Calculated properties

[r2SCAN + Boltzmann transport with a constant mean free path] CaCdGe (space group P-62m), r2SCAN structure (remark: this method missed its lab check; its Fermi surface is small, so slight doping could change this greatly; a component's sign depends on the scattering that is assumed; the bands' parts of the mean Hall coefficient nearly cancel, so unequal scattering could change even its sign): normal Hall coefficient at 295 K (low field along a, negative for n-type conduction) = 6.27 ×10⁻¹⁰ m³/C, ordinary Hall coefficient R0 in the low-field limit (T = 295 K, H ∥ c, negative for electrons) = -195 ×10⁻¹⁰ m³/C, low-field ordinary Hall constant at 295 K, averaged over field directions (positive if hole-like) = -60.9 ×10⁻¹⁰ m³/C
[PBEsol + Boltzmann transport with a constant mean free path] Pt₃Al (space group P4/mbm), DFT-r2SCAN optimised crystal structure (remark: the same calculation in r2SCAN missed its lab check; the mean Hall coefficient's sign depends on the scattering that is assumed): normal Hall coefficient at 295 K (low field along a, negative for n-type conduction) = -2.08 ×10⁻¹⁰ m³/C, ordinary Hall coefficient R0 in the low-field limit (T = 295 K, H ∥ c, negative for electrons) = 1.19 ×10⁻¹⁰ m³/C, low-field ordinary Hall constant at 295 K, averaged over field directions (positive if hole-like) = -0.985 ×10⁻¹⁰ m³/C
[HSE06 + Boltzmann transport with a constant mean free path] Zr₅Pd₉P₇ (space group Amm2), r²SCAN meta-GGA geometry, axes labelled b, c, a from longest to shortest (remark: the same calculation in r2SCAN missed its lab check; a component's sign depends on the scattering that is assumed): normal Hall coefficient at 295 K (low field along a, negative for n-type conduction) = -3.73 ×10⁻¹⁰ m³/C, ordinary Hall effect (OHE) coefficient in a weak b-axis magnetic field at 295 K (negative for electrons) = 2.99 ×10⁻¹⁰ m³/C, ordinary Hall coefficient R0 in the low-field limit (T = 295 K, H ∥ c, negative for electrons) = 24.1 ×10⁻¹⁰ m³/C, low-field ordinary Hall constant at 295 K, averaged over field directions (positive if hole-like) = 7.79 ×10⁻¹⁰ m³/C
[r2SCAN + Boltzmann transport with a constant relaxation time] Li4Ba3Sn8 (space group C2/m), r2SCAN structure, axes b < c < a (remark: this method missed its lab check on Hall coefficients for a constant mean free path; a component's sign depends on the scattering that is assumed; so anisotropic that a polycrystal's value can lie far from the mean): low-field ordinary Hall constant at 295 K, averaged over field directions (positive if hole-like) = -12.6 ×10⁻¹⁰ m³/C
[HSE06 + Boltzmann transport with a constant relaxation time] L12 VRh₃, DFT-r2SCAN optimised crystal structure (remark: the same calculation in r2SCAN missed its lab check on Hall coefficients for a constant mean free path): low-field ordinary Hall constant at 295 K (positive if hole-like) = 3.37 ×10⁻¹⁰ m³/C
[r2SCAN + spin-orbit coupling + Boltzmann transport with a constant relaxation time] Lu₂MgGe₂ (space group P4/mbm), DFT-r2SCAN optimised crystal structure (remark: the same calculation in r2SCAN missed its lab check on Hall coefficients for a constant mean free path): normal Hall coefficient at 295 K (low field along a, negative for n-type conduction) = -1.35 ×10⁻¹⁰ m³/C, ordinary Hall coefficient R0 in the low-field limit (T = 295 K, H ∥ c, negative for electrons) = 16.7 ×10⁻¹⁰ m³/C, low-field ordinary Hall constant at 295 K, averaged over field directions (positive if hole-like) = 4.66 ×10⁻¹⁰ m³/C
[HSE06 + Boltzmann transport with a constant relaxation time] La₇Os₄C₉ (space group C2/m), r2SCAN-relaxed structure, b < c < a (remark: the same calculation in r2SCAN missed its lab check on Hall coefficients for a constant mean free path): low-field ordinary Hall constant at 295 K, averaged over field directions (positive if hole-like) = 9.96 ×10⁻¹⁰ m³/C
[r2SCAN + Boltzmann transport with a constant mean free path] YPt₂Si₂ (space group P4/nmm), DFT-r2SCAN optimised crystal structure (remark: this method missed its lab check): normal Hall coefficient at 295 K (low field along a, negative for n-type conduction) = 0.811 ×10⁻¹⁰ m³/C, ordinary Hall coefficient R0 in the low-field limit (T = 295 K, H ∥ c, negative for electrons) = 1.30 ×10⁻¹⁰ m³/C, low-field ordinary Hall constant at 295 K, averaged over field directions (positive if hole-like) = 0.976 ×10⁻¹⁰ m³/C
[PBEsol + Boltzmann transport with a constant mean free path] CsCu₄S₃ (space group P4/mmm), DFT-r2SCAN optimised crystal structure (remark: the same calculation in r2SCAN missed its lab check; so anisotropic that a polycrystal's value can lie far from the mean): normal Hall coefficient at 295 K (low field along a, negative for n-type conduction) = 5.81 ×10⁻¹⁰ m³/C, ordinary Hall coefficient R0 in the low-field limit (T = 295 K, H ∥ c, negative for electrons) = 7.54 ×10⁻¹⁰ m³/C, low-field ordinary Hall constant at 295 K, averaged over field directions (positive if hole-like) = 6.38 ×10⁻¹⁰ m³/C
[LAK + Boltzmann transport with a constant relaxation time] ZrTi₂Ga₄ (space group I4/mmm), DFT-r2SCAN optimised crystal structure (remark: the same calculation in r2SCAN missed its lab check on Hall coefficients for a constant mean free path; so anisotropic that a polycrystal's value can lie far from the mean): normal Hall coefficient at 295 K (low field along a, negative for n-type conduction) = 3.07 ×10⁻¹⁰ m³/C, ordinary Hall coefficient R0 in the low-field limit (T = 295 K, H ∥ c, negative for electrons) = 3.97 ×10⁻¹⁰ m³/C, low-field ordinary Hall constant at 295 K, averaged over field directions (positive if hole-like) = 3.37 ×10⁻¹⁰ m³/C
[LAK + Boltzmann transport with a constant mean free path] Nb3Al2C (space group P4132), r2SCAN structure (remark: the same calculation in r2SCAN missed its lab check): low-field ordinary Hall constant at 295 K (positive if hole-like) = -11.8 ×10⁻¹⁰ m³/C
[PBEsol + Boltzmann transport with electron-phonon scattering] La₂CCl (space group R3̄m) (remark: the same calculation in r2SCAN missed its lab check on Hall coefficients for a constant mean free path; so anisotropic that a polycrystal's value can lie far from the mean): normal Hall coefficient at 295 K (low field along a, negative for n-type conduction) = -4.35 ×10⁻¹⁰ m³/C, ordinary Hall coefficient R0 in the low-field limit (T = 295 K, H ∥ c, negative for electrons) = -4.24 ×10⁻¹⁰ m³/C, low-field ordinary Hall constant at 295 K, averaged over field directions (positive if hole-like) = -4.32 ×10⁻¹⁰ m³/C, phonon-limited μH at 295 K (from directional averages) = 12 cm2/V·s
[r2SCAN + Boltzmann transport with a constant mean free path] Heusler MgNi₂In, DFT-r2SCAN optimised crystal structure (remark: this method missed its lab check; the mean Hall coefficient's sign depends on the scattering that is assumed; the bands' parts of the mean Hall coefficient nearly cancel, so unequal scattering could change even its sign): low-field ordinary Hall constant at 295 K (positive if hole-like) = 0.092 ×10⁻¹⁰ m³/C
[r2SCAN + Boltzmann transport with a constant mean free path] CuAl2-type AgIn₂, DFT-r2SCAN optimised crystal structure (remark: this method missed its lab check; the mean Hall coefficient's sign depends on the scattering that is assumed; the bands' parts of the mean Hall coefficient nearly cancel, so unequal scattering could change even its sign): normal Hall coefficient at 295 K (low field along a, negative for n-type conduction) = 0.712 ×10⁻¹⁰ m³/C, ordinary Hall coefficient R0 in the low-field limit (T = 295 K, H ∥ c, negative for electrons) = -0.400 ×10⁻¹⁰ m³/C, low-field ordinary Hall constant at 295 K, averaged over field directions (positive if hole-like) = 0.341 ×10⁻¹⁰ m³/C
[r2SCAN + Boltzmann transport with a constant mean free path] SrAu₅ (space group P6/mmm), DFT-r2SCAN optimised crystal structure (remark: this method missed its lab check): normal Hall coefficient at 295 K (low field along a, negative for n-type conduction) = -2.33 ×10⁻¹⁰ m³/C, ordinary Hall coefficient R0 in the low-field limit (T = 295 K, H ∥ c, negative for electrons) = -4.61 ×10⁻¹⁰ m³/C, low-field ordinary Hall constant at 295 K, averaged over field directions (positive if hole-like) = -3.09 ×10⁻¹⁰ m³/C
[r2SCAN + spin-orbit coupling + Boltzmann transport with a constant relaxation time] IrGe (space group Pnma), relaxed using the r2SCAN functional, b the shortest axis and c the longest (remark: the same calculation in r2SCAN missed its lab check on Hall coefficients for a constant mean free path; so anisotropic that a polycrystal's value can lie far from the mean): normal Hall coefficient at 295 K (low field along a, negative for n-type conduction) = 1.25 ×10⁻¹⁰ m³/C, ordinary Hall effect (OHE) coefficient in a weak b-axis magnetic field at 295 K (negative for electrons) = 0.611 ×10⁻¹⁰ m³/C, ordinary Hall coefficient R0 in the low-field limit (T = 295 K, H ∥ c, negative for electrons) = 1.80 ×10⁻¹⁰ m³/C, low-field ordinary Hall constant at 295 K, averaged over field directions (positive if hole-like) = 1.22 ×10⁻¹⁰ m³/C
[HSE06 + Boltzmann transport with a constant relaxation time] LaRh₂Si₂ (space group I4/mmm), DFT-r2SCAN optimised crystal structure (remark: the same calculation in r2SCAN missed its lab check on Hall coefficients for a constant mean free path; a component's sign depends on the scattering that is assumed): normal Hall coefficient at 295 K (low field along a, negative for n-type conduction) = 5.63 ×10⁻¹⁰ m³/C, ordinary Hall coefficient R0 in the low-field limit (T = 295 K, H ∥ c, negative for electrons) = 4.52 ×10⁻¹⁰ m³/C, low-field ordinary Hall constant at 295 K, averaged over field directions (positive if hole-like) = 5.26 ×10⁻¹⁰ m³/C
[r2SCAN + Boltzmann transport with electron-phonon scattering] NaHg₂ (space group P6/mmm) (remark: this method missed its lab check on Hall coefficients for a constant mean free path; the lattice has imaginary phonons at 295 K in one or more functionals): normal Hall coefficient at 295 K (low field along a, negative for n-type conduction) = -1.46 ×10⁻¹⁰ m³/C, ordinary Hall coefficient R0 in the low-field limit (T = 295 K, H ∥ c, negative for electrons) = -3.64 ×10⁻¹⁰ m³/C, low-field ordinary Hall constant at 295 K, averaged over field directions (positive if hole-like) = -2.19 ×10⁻¹⁰ m³/C, phonon-limited μH at 295 K (from directional averages) = 9.7 cm2/V·s
[PBEsol + Boltzmann transport with a constant relaxation time] LaCuPb (space group P63/mmc), r2SCAN structure (remark: the same calculation in r2SCAN missed its lab check on Hall coefficients for a constant mean free path; the mean Hall coefficient's sign depends on the scattering that is assumed; so anisotropic that a polycrystal's value can lie far from the mean): normal Hall coefficient at 295 K (low field along a, negative for n-type conduction) = 13.0 ×10⁻¹⁰ m³/C, ordinary Hall coefficient R0 in the low-field limit (T = 295 K, H ∥ c, negative for electrons) = 17.6 ×10⁻¹⁰ m³/C, low-field ordinary Hall constant at 295 K, averaged over field directions (positive if hole-like) = 14.5 ×10⁻¹⁰ m³/C
[HSE06 + Boltzmann transport with a constant mean free path] BaPdAs₂ (space group Cmcm), r2SCAN-optimized geometry with lattice parameters c < a < b (remark: the same calculation in r2SCAN missed its lab check; may not be converged; so anisotropic that a polycrystal's value can lie far from the mean): normal Hall coefficient at 295 K (low field along a, negative for n-type conduction) = -8.05 ×10⁻¹⁰ m³/C, ordinary Hall effect (OHE) coefficient in a weak b-axis magnetic field at 295 K (negative for electrons) = 2.65 ×10⁻¹⁰ m³/C, ordinary Hall coefficient R0 in the low-field limit (T = 295 K, H ∥ c, negative for electrons) = 18.6 ×10⁻¹⁰ m³/C, low-field ordinary Hall constant at 295 K, averaged over field directions (positive if hole-like) = 4.39 ×10⁻¹⁰ m³/C
[r2SCAN + spin-orbit coupling + Boltzmann transport with a constant mean free path] ScPtGe (space group Pnma), relaxed using the r2SCAN functional, b the shortest axis and c the longest (remark: the same calculation in r2SCAN missed its lab check; so anisotropic that a polycrystal's value can lie far from the mean): normal Hall coefficient at 295 K (low field along a, negative for n-type conduction) = 3.19 ×10⁻¹⁰ m³/C, ordinary Hall effect (OHE) coefficient in a weak b-axis magnetic field at 295 K (negative for electrons) = 2.78 ×10⁻¹⁰ m³/C, ordinary Hall coefficient R0 in the low-field limit (T = 295 K, H ∥ c, negative for electrons) = 1.50 ×10⁻¹⁰ m³/C, low-field ordinary Hall constant at 295 K, averaged over field directions (positive if hole-like) = 2.49 ×10⁻¹⁰ m³/C
[HSE06 + Boltzmann transport with a constant mean free path] LaNiSi (space group I4₁md), DFT-r2SCAN optimised crystal structure (remark: the same calculation in r2SCAN missed its lab check; a component's sign depends on the scattering that is assumed): normal Hall coefficient at 295 K (low field along a, negative for n-type conduction) = 2.95 ×10⁻¹⁰ m³/C, ordinary Hall coefficient R0 in the low-field limit (T = 295 K, H ∥ c, negative for electrons) = 0.702 ×10⁻¹⁰ m³/C, low-field ordinary Hall constant at 295 K, averaged over field directions (positive if hole-like) = 2.20 ×10⁻¹⁰ m³/C
[HSE06 + Boltzmann transport with a constant relaxation time] Ta₅Ge₃B (space group P6₃/mcm), DFT-r2SCAN optimised crystal structure (remark: the same calculation in r2SCAN missed its lab check on Hall coefficients for a constant mean free path; a component's sign depends on the scattering that is assumed): normal Hall coefficient at 295 K (low field along a, negative for n-type conduction) = -6.22 ×10⁻¹⁰ m³/C, ordinary Hall coefficient R0 in the low-field limit (T = 295 K, H ∥ c, negative for electrons) = -3.07 ×10⁻¹⁰ m³/C, low-field ordinary Hall constant at 295 K, averaged over field directions (positive if hole-like) = -5.17 ×10⁻¹⁰ m³/C
[r2SCAN + spin-orbit coupling + Boltzmann transport with a constant relaxation time] LiMg₂Tl (space group Fm3̄m), DFT-r2SCAN optimised crystal structure (remark: the same calculation in r2SCAN missed its lab check on Hall coefficients for a constant mean free path; the lattice has imaginary phonons at 295 K in one or more functionals): low-field ordinary Hall constant at 295 K (positive if hole-like) = 3.52 ×10⁻¹⁰ m³/C
[HSE06 + Boltzmann transport with a constant mean free path] Y₂Mo₃Si₄ (space group P2₁/c), r2SCAN-optimized geometry with lattice parameters c < a < b (remark: the same calculation in r2SCAN missed its lab check): low-field ordinary Hall constant at 295 K, averaged over field directions (positive if hole-like) = -24.0 ×10⁻¹⁰ m³/C
[r2SCAN + Boltzmann transport with a constant mean free path] YZnSn (space group P6₃/mmc), DFT-r2SCAN optimised crystal structure (remark: this method missed its lab check): normal Hall coefficient at 295 K (low field along a, negative for n-type conduction) = -22.8 ×10⁻¹⁰ m³/C, ordinary Hall coefficient R0 in the low-field limit (T = 295 K, H ∥ c, negative for electrons) = 1.09 ×10⁻¹⁰ m³/C, low-field ordinary Hall constant at 295 K, averaged over field directions (positive if hole-like) = -14.8 ×10⁻¹⁰ m³/C
[LAK + Boltzmann transport with a constant relaxation time] LuPtGa (space group Pnma), relaxed using the r2SCAN functional, b the shortest axis and c the longest (remark: the same calculation in r2SCAN missed its lab check on Hall coefficients for a constant mean free path; a component's sign depends on the scattering that is assumed; so anisotropic that a polycrystal's value can lie far from the mean): normal Hall coefficient at 295 K (low field along a, negative for n-type conduction) = 5.14 ×10⁻¹⁰ m³/C, ordinary Hall effect (OHE) coefficient in a weak b-axis magnetic field at 295 K (negative for electrons) = 1.87 ×10⁻¹⁰ m³/C, ordinary Hall coefficient R0 in the low-field limit (T = 295 K, H ∥ c, negative for electrons) = 0.759 ×10⁻¹⁰ m³/C, low-field ordinary Hall constant at 295 K, averaged over field directions (positive if hole-like) = 2.59 ×10⁻¹⁰ m³/C
[PBEsol + Boltzmann transport with a constant relaxation time] CsCl-type TiBe, DFT-r2SCAN optimised crystal structure (remark: the same calculation in r2SCAN missed its lab check on Hall coefficients for a constant mean free path): low-field ordinary Hall constant at 295 K (positive if hole-like) = 5.33 ×10⁻¹⁰ m³/C
[HSE06 + Boltzmann transport with a constant relaxation time] vulcanite cupric telluride, r2SCAN-optimized geometry with lattice parameters a < b < c (remark: the same calculation in r2SCAN missed its lab check on Hall coefficients for a constant mean free path; without dispersion, so weakly bound layers or chains may lie too far apart; the lattice has imaginary phonons at 295 K in one or more functionals; so anisotropic that a polycrystal's value can lie far from the mean; numerically unsure, as it hardly conducts in one direction): normal Hall coefficient at 295 K (low field along a, negative for n-type conduction) = -0.917 ×10⁻¹⁰ m³/C, ordinary Hall effect (OHE) coefficient in a weak b-axis magnetic field at 295 K (negative for electrons) = -3.65 ×10⁻¹⁰ m³/C, ordinary Hall coefficient R0 in the low-field limit (T = 295 K, H ∥ c, negative for electrons) = 1.11 ×10⁻¹⁰ m³/C, low-field ordinary Hall constant at 295 K, averaged over field directions (positive if hole-like) = -1.15 ×10⁻¹⁰ m³/C
[LAK + Boltzmann transport with a constant relaxation time] Hf₂Pd₂In (space group P4/mbm), DFT-r2SCAN optimised crystal structure (remark: the same calculation in r2SCAN missed its lab check on Hall coefficients for a constant mean free path; so anisotropic that a polycrystal's value can lie far from the mean): normal Hall coefficient at 295 K (low field along a, negative for n-type conduction) = 1.75 ×10⁻¹⁰ m³/C, ordinary Hall coefficient R0 in the low-field limit (T = 295 K, H ∥ c, negative for electrons) = 8.09 ×10⁻¹⁰ m³/C, low-field ordinary Hall constant at 295 K, averaged over field directions (positive if hole-like) = 3.86 ×10⁻¹⁰ m³/C
[HSE06 + Boltzmann transport with a constant mean free path] palladium monohydride (PdH) (space group Fm3̄m), DFT-r2SCAN optimised crystal structure (remark: the same calculation in r2SCAN missed its lab check; the lattice has imaginary phonons at 295 K in one or more functionals): low-field ordinary Hall constant at 295 K (positive if hole-like) = -0.253 ×10⁻¹⁰ m³/C
[r2SCAN + spin-orbit coupling + Boltzmann transport with a constant relaxation time] NiPdAs (space group P6̄2m), DFT-r2SCAN optimised crystal structure (remark: the same calculation in r2SCAN missed its lab check on Hall coefficients for a constant mean free path): normal Hall coefficient at 295 K (low field along a, negative for n-type conduction) = 1.95 ×10⁻¹⁰ m³/C, ordinary Hall coefficient R0 in the low-field limit (T = 295 K, H ∥ c, negative for electrons) = -1.73 ×10⁻¹⁰ m³/C, low-field ordinary Hall constant at 295 K, averaged over field directions (positive if hole-like) = 0.722 ×10⁻¹⁰ m³/C